With vdW-DF3-opt1, we obtain for Pd2CuSn4 (R-3m, no. 166) a density of states N(E) averaged over approximately EF ± 0.2 eV of 0.379 states/eV per atom.
With DFT (LDA), we obtain for the (11-20) surface of Ba2Pd6CuP (R-3m) (10.2 Å film) (remark: doubtful: it includes the strain energy of another functional's geometry) a surface energy of 1.28 J m⁻².
Calculations on K substituting for Rb in RbMgCrF6 (P312) (16.7% K) with hybrid DFT (HSE06) yield a cell parameter a of 5.252 Å, a c lattice constant of 6.079 Å, a mean distance between the dopant and its 6 nearest neighbours of 2.765 Å and a relative change in mean atomic volume of -0.981 %.
With DFT (r2SCAN), we obtain for a (0 0 1)-oriented surface of Ti5O2 (C2/c, no. 15) (film 10.7 angstroms in thickness) an average distance from each atom to its closest neighbor of 2.043 Å, an extent of the slab's atomic coordinates along the surface normal of 9.303 Å and a minimum atomic pair distance r_min of 1.960 Å.
Calculations on Sn7Ge4Si (P3m1, no. 156) with DFT (LDA) yield a density of states N(E) averaged over approximately EF ± 0.4 eV of 0.133 states/eV per atom.
Calculations on a Mg atom occupying a Bi lattice site (Mg_Bi) (site 2 of 2) in Bi4V2O11 (P-1, no. 2) (site fraction 1/8) with DFT (LDA) yield a net spin magnetic moment per cell of 1 Bohr magnetons and a maximum local spin moment of 0.198 Bohr magnetons.
Calculations on a neutral Li interstitial in Li2MnTeO6 (C2) (30-atom cell, from the pure elements) with hybrid DFT (HSE06) (remark: doubtful: it includes the strain energy of another functional's geometry) yield a ΔEf of -2.35 eV.
Calculations on La substituting for Ta in C15 TaCo2 (Fd-3m) (1 in 8) with DFT (r2SCAN) yield a cell parameter a of 6.833 Å, a mean distance between the dopant and its 16 nearest neighbours of 2.954 Å and a relative change in mean atomic volume of 3.543 %.
With HISS, we obtain for a thin film exposing the (100) face of Na3H2I (~9 Å thick, indexed on the ordered crystal's axes, outermost Na replaced by Ag) a computed band-gap energy of 3.43 eV.
Calculations on Nb substituting for Zr in ZrAgCu (P-6m2) (1 in 12) with DFT (r2SCAN) (remark: doubtful) yield an energy of substitution of 0.58 eV.
Calculations on Pd2MnTe4 (I4_1/amd, no. 141) with BEEF-vdW yield a density of states N(E) averaged over approximately EF ± 0.4 eV of 0.663 states/eV per atom, a spin polarization P close to the Fermi level of -12.64 % and a maximum local spin moment of 3.094 Bohr magnetons.
Calculations on a (11-20)-oriented surface of CaScPt2Ga2 (P-3m1, no. 164) (film 4.4 angstroms in thickness) with DFT (r2SCAN) yield a vacuum work function of 3.96 eV.
Calculations on a thin film exposing the (100) face of Pd8CuIn2 (~13 Å thick, indexed on the ordered crystal's axes, outermost In replaced by Sn) with SG4 yield a vacuum work function of 4.41 eV.
With r²SCAN+rVV10, we obtain for IrBr3 (C2/m, no. 12) an average electron effective mass of 1.01 m_e.
Calculations on HfMnPd6 (P6_3/mmc, no. 194) with SOGGA yield a density of states N(E) averaged over approximately EF ± 0.4 eV of 0.701 states/eV per atom, a spin polarization P close to the Fermi level of 15.43 % and a maximum local spin moment of 3.754 Bohr magnetons.
With GAM, we obtain for In substituting for Al in HfRh4Zn2Al (P4/mmm) (1 in 4) a density of states N(E) averaged over approximately EF ± 0.4 eV of 0.246 states/eV per atom.
With DFT (r2SCAN), we obtain for K3Na3Pt3SbTe5 (Cm, no. 8) (dopants close together) (remark: doubtful: the reference from which the result counts may be unsound) a pair association energy (negative favors association) of -0.136 eV.
With DFT-PBEsol, we obtain for a thin film exposing the (11-20) face of CaPtAl2 (~9 Å thick, indexed on the ordered crystal's axes, outermost Al replaced by Mg) a density of states N(E) averaged over approximately EF ± 0.2 eV of 0.570 states/eV per atom.
With DFT (LDA), we obtain for Ti7RhAl4C4 (C2/m, no. 12) (dopants close together) a density of states N(E) averaged over approximately EF ± 0.4 eV of 0.441 states/eV per atom.
Calculations on a (1 1 0)-oriented surface of Zr4NbPd3 (P4/mmm, no. 123) (film 12.0 angstroms in thickness) with hybrid DFT (HSE06) yield a computed band-gap energy of 0.00 eV.
With r²SCAN+rVV10, we obtain for a neutral missing O atom (v_O) (site 4 of 7) in Cd3Zn4O7 (Cm, no. 8) (supercell size: 28 atoms) a computed largest spacing between adjacent energy levels near the Fermi level of 1.308 eV and a computed energy gap between occupied and unoccupied states of 1.308 eV.
With mBEEF, we obtain for RbP2H3O6 (P-1) a computed largest spacing between adjacent energy levels near the Fermi level of 6.523 eV and a computed energy gap between occupied and unoccupied states of 6.523 eV.
Calculations on a thin film exposing the (100) face of CoPt2Ni (~9 Å thick ({110} of the parent tetragonal lattice), outermost Pt replaced by Pd) with hybrid DFT (HSE06) yield a net magnetization of 1.02 μB/atom.
Calculations on a thin film exposing the (101) face of CrAl4 (~12 Å thick ({215} of the parent tetragonal lattice), outermost Al replaced by In) with DFT (r2SCAN) yield a net magnetization of 0.61 μB/atom.
With DFT-PBEsol, we obtain for In2AlGaS4 (C2) a mh* (harmonic average over directions) of 0.469 m_e, a highest phonon frequency at q = 0 for the cell used in the calculation of 455.5 cm⁻¹, an excess enthalpy over a mechanical mixture of P-1 InAlS2 and P-1 InGaS2 of 1.722 meV atom⁻¹, a modulus of rigidity (Hill average) of 10.68 GPa, a Young's modulus (Voigt–Reuss–Hill average) of 27.85 GPa and a ν (Hill average) of 0.304.
With DFT-PBEsol, we obtain for BaAs2P (C2/m, no. 12) a modulus of rigidity (Hill average) of 23.25 GPa, a Young's modulus (Voigt–Reuss–Hill average) of 59.09 GPa, a ν (Hill average) of 0.271, a longitudinal acoustic velocity (polycrystalline average) of 3.806 km s⁻¹ and a shear sound speed (polycrystalline) of 2.133 km s⁻¹.
Calculations on a Ga atom occupying a Fe lattice site (Ga_Fe) in Cs4FeO3 (P-1, no. 2) (site fraction 1/4) with r²SCAN+rVV10 (remark: doubtful: it includes the strain energy of another functional's geometry) yield an energy of substitution of -0.10 eV.
With DFT-PBEsol, we obtain for a Mg atom occupying a Bi lattice site (Mg_Bi) in monoclinic Ba2BiTaO6 (site fraction 1/4) an energy of substitution of -2.55 eV.
Calculations on Sc3S2 (R-3m, no. 166) with MACE-MPA-0 (machine-learned potential) yield a single-crystal elastic constant C44 of 55.38 GPa, a ν (Hill average) of 0.251, a longitudinal acoustic velocity (polycrystalline average) of 6.635 km s⁻¹, a shear sound speed (polycrystalline) of 3.824 km s⁻¹ and a Debye temperature ΘD from the average sound velocity of 469.6 K.
With DFT-PBEsol, we obtain for a (1 0 0)-oriented surface of Ag3Zn4Al4 (P-1, no. 2) (film 4.7 angstroms in thickness) a vacuum work function of 4.35 eV.
Calculations on Mo8Ru (I4/mmm, no. 139) with PET-OMAD-S (machine-learned potential) (remark: without LO-TO splitting) yield an ω_max(Γ) of 245 cm⁻¹.
With GAM, we obtain for a Sb atom occupying a Cd lattice site (Sb_Cd) in CdZnO2 (Cmmm, no. 65) (site fraction 1/8) (remark: doubtful: it includes the strain energy of another functional's geometry) an energy of substitution of 0.51 eV.